First-principles data

According to hybrid DFT (HSE06), $\mathrm{Ir_{In}}$ in ZB indium arsenide has a d$_{NN}$(Ir–As) at q = 0 of 2.38 Å and an Ir dopant offset from the lattice site at q = 0 of 0.18 Å.
At the hybrid DFT (HSE06) level, $\mathrm{Ir_{Ga}}$ in zinc-blende gallium arsenide (F-43m) shows a d$_{NN}$(Ir–As) at q = -1 of 2.37 Å and an Ir dopant offset from the lattice site at q = -1 of 0.19 Å.
At the DD-RSH-CAM level, $\mathrm{Ir_{Al}}$ in zinc-blende aluminum arsenide shows a d$_{NN}$(Ir–As) at q = -2 of 2.40 Å and an Ir dopant offset from the lattice site at q = -2 of 0.25 Å.
At the hybrid DFT (HSE06) level, $\mathrm{Ir_{Al}}$ in CuAu-I Ga$_{0.5}$Al$_{0.5}$As (an ordered alloy) shows a d$_{NN}$(Ir–As) at q = -1 of 2.41 Å and an Ir dopant offset from the lattice site at q = -1 of 0.01 Å.